Q: What does r2SCAN+rVV10 give for a free-standing (-111) film of 5 cation layers cut from monoclinic (P21/c) Hf0.5Zr0.5O2 (Hf and Zr in alternate planes, at +3% biaxial strain, bare) (remark: this method missed its lab check)?
A: The percentage change from bulk in the separation of cation layers 1 and 2 (labelled from the surface inwards, mean of upper and lower faces) is 0.2 % and the percentage change from bulk in the separation of cation layers 2 and 3 (labelled from the surface inwards, mean of upper and lower faces) is -0.2 %.

Q: What does rev-vdW-DF2 give for atomic F adsorbed on TiN(111), with a full layer of O in the places of the next N (coverage 1.08 per nm²) (remark: not checked against measurements; an idealized termination; a bond of the surface opens)?
A: The adsorption energy, defined as E(adsorbate/surface) − E(surface) − E(free adsorbate) is -5.13 eV and the ΔE_ads relative to ½ F₂(g) is -3.95 eV.

Q: What does HSE06 give for a W interstitial defect in 3C-carborundum [#216] (remark: a lower state may be missing; this method missed its lab check)?
A: The lower limit of the stable charge states is 0.00 e.

Q: What does PBEsol give for antipolar Pbca-HfO₂ with 6.25% of the host cations replaced by lanthanum and 3.12% by tungsten (stress-free, one quasi-random Hf29La2WO64 cell) (remark: not checked against measurements)?
A: The computed VBM–CBM gap (counting any defect levels) is 2.5 eV.

Task: estimate the r2SCAN on r2SCAN+rVV10 geometries result for intact adsorbed benzene on bare Si(100) in the p(2×2) buckled-dimer reconstruction (coverage 0.85 per nm²).
Answer: vacuum-level shift upon adsorption (vs. the adsorbate-free surface) -0.72 eV

Q: What does r2SCAN+rVV10 on rescaled rev-vdW-DF2 geometries give for Hf in place of one Co atom 0.1 Å below the Co/Si-terminated CoSi(100) surface (remark: the same calculation in rev-vdW-DF2 missed its lab check on pure metals; the slab may have a lower magnetic state; the clean slab may be magnetic)?
A: The substitution energy of Hf for Co relative to solid Hf and ferromagnetic bulk Co is 0.50 eV.

Q: What does r2SCAN+rVV10 give for the reaction Ru(EtCp)2 → C14H17Ru* + H* (by C-H scission; Ru(EtCp)2 = bis(ethylcyclopentadienyl)ruthenium) at a full inhibitor layer of iodoethane (bound by EtI → C2H5* + I*; 2.7 per nm²), less one molecule per cell, on bare Cu(111) (1.48 nm² cell) (remark: not checked against measurements)?
A: The reaction energy from the separated reactants to the adsorbed products is -0.87 eV.

Task: estimate the RPBE on rescaled rev-vdW-DF2 geometries result for Ru substituting for one W atom at a depth of 1.2 Å in Si-terminated tetragonal WSi₂(112) (remark: the same calculation in rev-vdW-DF2 missed its lab check on pure metals).
Answer: E_f(Ru_W) with respect to solid Ru and W -0.76 eV and energy change on moving the impurity to this site from an equivalent site 5.1 Å below the surface -0.38 eV

Task: estimate the harmonic transition-state theory on rev-vdW-DF2 result for the reaction Ta(C2H4)Cl4* → TaCl4* + C2H4* on Al-terminated Al3Ta(110) (remark: this method missed its lab check on barriers).
Answer: log10 of the forward rate constant in s⁻¹ at 200 °C 5.7, log10 of the forward rate constant in s⁻¹ at 300 °C 7.1 and log10 of the forward rate constant in s⁻¹ at 400 °C 8.1

Q: What does r2SCAN give for Li diffusion via vacancies in nickel monoaluminide (NiAl) [#221] (on Ni's site, paired with a vacancy of Ni)?
A: The Bader charge on Li in the most stable configuration is 0.81 e, the μ(Li) in the lowest-energy state is 0.0 μ_B, the relaxation volume in the lowest-energy state is -0.4 Å3, the shortest Li–Al interatomic distance in the most stable configuration is 2.51 angstrom and the shortest Li–Ni interatomic distance in the most stable configuration is 2.84 angstrom.

Task: estimate the r2SCAN ΔSCF result for a metal with a share of the trapped electrons at an O vacancy (charge 0) in amorphous In-Ga-Zn-O (In:Ga:Zn = 2:1:3) (remark: not checked against measurements; a learned potential made the glass; some sites may ionize in a larger cell; some sites include a lasting rearrangement of the glass).
Answer: mean shift in In 3d core-electron binding energy (ΔCEBE) across 8 sites where the atom is indium, measured from that element's average in the defect-free film -0.46 eV, lower end of the range of In 3d binding-energy shifts ΔEb at 8 In sites (zero at the In mean of the film without defects) -0.72 eV, XPS binding-energy shift of In 3d from the indium average in the defect-free film (highest value among 8 sites where the probed atom is In) -0.03 eV, intersite spread in the chemical shift of the In 3d photoelectron binding energy (1σ, restricted to the 8 sites where that atom is In) 0.23 eV, average In 3d chemical shift for indium bonded to 3 O (3 sites, relative to the mean indium binding energy in the defect-free film) -0.39 eV and average In 3d chemical shift for indium bonded to 5 O (3 sites, relative to the mean indium binding energy in the defect-free film) -0.57 eV

Q: What does LAK on r2SCAN geometries give for an O atom (bonded to 2 Ga and 1 Zn; 2.77 Å from the defect) at an O vacancy holding one H (charge -1; as H on metal; the missing O was bonded to 2 Ga and 1 Zn; nearest metals Zn at 1.7 Å, Ga at 1.8 Å, Ga at 2.6 Å, Zn at 2.9 Å and In at 3.2 Å) in amorphous In-Ga-Zn-O (In:Ga:Zn = 2:1:2) (remark: such values missed their lab check; a learned potential made the glass; it may ionize in a larger cell; metals trap two of the electrons, and in HSE06 such forms are almost never as stable as charge +1; includes a lasting rearrangement of the glass)?
A: The C_Q(¹⁷O) is 4.49 MHz.

Task: estimate the RPBE on rescaled r2SCAN geometries result for a free-standing 0.43 nm diameter [100] nanowire of Ir [Fm-3m] (4 atoms per repeat) (remark: this method missed its lab check on elements' work functions).
Answer: WF 4.73 eV

Task: estimate the r2SCAN result for V_O defect in the interface region of a-Al₂O₃ on a-InGa₃Zn₂O₈ (2.6 Å into the amorphous InGa3Zn2O8 from interface 1) (remark: one site in one model; shallow levels aren't counted; includes a wider rearrangement of the stack; a lower structure may be missing).
Answer: lowest-formation-energy charge state across the whole amorphous InGa₃Zn₂O₈ band gap 2 e

Task: estimate the PBEsol on r2SCAN geometries result for amorphous Ta₃₆Si₁₄N₅₀ with one Ta atom replaced by Nb (mean over sites) (remark: not checked against measurements; a learned potential made the glass; only 1 site gave a value).
Answer: E_f of the substitutional defect relative to bulk Nb and bulk Ta 0.03 eV

Task: estimate the BEEF-vdW on rescaled rev-vdW-DF2 geometries result for the P_Ru defect 4.3 Å beneath the Al-terminated (100) surface of RuAl (remark: the same calculation in rev-vdW-DF2 missed its lab check on pure metals).
Answer: P-on-Ru defect formation energy E_f (chemical potentials: gas-phase PH₃ − 3/2 H₂ for P, elemental solid for Ru) 0.95 eV

Q: What does DD-PBE0 on HSE06 geometries give for a defect pair of F on the O site and a H interstitial defect in alpha-quartz silicon(IV) oxide [#154] (charge +1, spin 1/2, about C1 symmetry, nucleus: O with 2 Si at 1.61 to 1.62 Å, 2.48 Å from the atom with the most spin) (remark: this charge is never the stable one)?
A: The ¹⁷O hyperfine coupling (Axx + Ayy + Azz)/3 is -13.7 MHz, the anisotropic part b of the ¹⁷O hyperfine interaction (A∥ = a_iso + 2b) is -2.61 MHz, the CQ(¹⁷O) is -5.45 MHz and the atomic spin population (Voronoi partitioning) is 0.013 electrons.

Q: What does PBEsol give for the band of the S-C stretch of CH2 bonded to C and S (mixed with the skeletal bend at Ru bonded to 9 Ru and S; one mode per cell) at the reacting site after the step EtSH → SEt* + H* (EtSH dissociates at a bond to H) on Ru(0001) with no preadsorbed species (1.0 nm² cell) (remark: not checked against measurements; the product may have lower forms)?
A: The infrared intensity per cell for polarization perpendicular to the surface is 1.9 km/mol.

Q: What does r2SCAN give for a Zn atom (bonded to 4 O; 2.27 Å from the defect) at an O vacancy holding one H (charge +1; as H on metal; the missing O was bonded to 1 Ga and 2 Zn; nearest metals Ga at 1.7 Å, Zn at 2.2 Å, Zn at 2.3 Å, Ga at 3.2 Å and Ga at 3.4 Å) in InGaZnO₄ in the amorphous state (remark: not checked against measurements; a learned potential made the glass; without the cell's charged background, about 0.2 eV higher per unit of positive charge; with the core hole its sign may differ)?
A: The Zn 1s XPS binding energy shift (initial-state approximation) referenced to the mean of all Zn sites in the defect-free film is 0.69 eV and the initial-state chemical shift of the Zn 1s XPS binding energy from the same atom's defect-free value is 0.99 eV.

Task: estimate the r2SCAN result for an O atom (bonded to 1 In, 1 Ga and 2 Zn; 3.69 Å from the defect) at interstitial H (charge -1; as H on metal; nearest metals In at 1.8 Å, Ga at 2.2 Å, Ga at 2.7 Å, Zn at 3.1 Å and In at 3.1 Å) in amorphous In-Ga-Zn-O (In:Ga:Zn = 1:2:1) (remark: not checked against measurements; a learned potential made the glass; usually not the lowest form at this charge; without the cell's charged background, about 0.2 eV higher per unit of positive charge; with the core hole its sign may differ).
Answer: O 1s XPS binding energy shift (initial-state approximation) referenced to the mean of all O sites in the defect-free film 0.31 eV and initial-state chemical shift of the O 1s XPS binding energy from the same atom's defect-free value 0.04 eV

Q: What does r2SCAN on r2SCAN+rVV10 geometries give for a freestanding (0001)-oriented film of wurtzite ZnO (P63mc, 3 cation layers thick) (2×2 cell, with 2 × (F⁻ added on the positive face and H⁺ added on the negative face) per 36 Å² cell) (remark: not checked against measurements; rough, as the bare film leaves this phase)?
A: The HF adsorption energy per pair of charges placed on the faces, relative to the clean slab (negative if exothermic) is -1.611 eV.

Task: estimate the r2SCAN result for an In atom (bonded to 5 O; 2.83 Å from the defect) at an O vacancy (charge 0; the missing O was bonded to 3 In and 1 Zn; nearest metals In at 2.0 Å, In at 2.4 Å, Zn at 2.6 Å, In at 2.8 Å and Zn at 3.4 Å) in amorphous In-Zn oxide (In:Zn = 1:1) (remark: such values missed their lab check, which had only other elements; a learned potential made the glass; the sign means little, as η is near 1).
Answer: C_Q(¹¹⁵In) 346 MHz and quadrupolar asymmetry parameter ηQ 1

Q: What does HSE06 on r2SCAN+rVV10 geometries give for a slab model of the monoclinic ZrO₂ (001) surface (P21/c, free-standing, 6 cation layers) (with 2 HF taken up on each face per 27 Å² cell) (remark: not checked against measurements)?
A: The γ_surf (mean of both faces, relative to the crystal and free HF at 0 K) is -0.7 J/m^2, the E_rel w.r.t. monoclinic P21/c bulk and HF(g) at 0 K is -182.8 meV per cation and the adsorption energy per HF relative to the bare film (negative if favorable) is -1.785 eV.

Q: What does r2SCAN-D4/SMD//B3LYP-D4 give for H₃O⁺-mediated Ge–O bond hydrolysis in Ge(OH)₃–OGeH₃ (GeO₂ cluster model) in aqueous solution (3 further explicit waters, etchant at 1 mol/L, associative path) (remark: this method missed its lab check; probably too high, as the hydronium must stay beside the bond)?
A: The ΔG of the reactant complex vs. separated reactants (25 °C) is 26.0 kJ/mol, the ΔG‡(TS1) vs. separated reactants (Ge–O formation + H transfer, 25 °C) is 32.6 kJ/mol, the G_rel of the intermediate (adduct, 25 °C, separated reactants as reference) is 33.1 kJ/mol, the free energy at 25 °C of the transition state TS2 for Ge–O cleavage with 2-fold H transfer relative to the reactants at infinite separation is 45.3 kJ/mol and the free energy of the product complex with respect to the isolated reactants at 25 °C is 28.1 kJ/mol.